Computed values

Q: What does r2SCAN+U+rVV10 give for Rb2KCu2Cl7 (I4/mmm)?
A: The Cl 3p orbital occupancy per atom is 5.6 and the occupied Cl 3p band centre relative to E_F is -2.28 eV.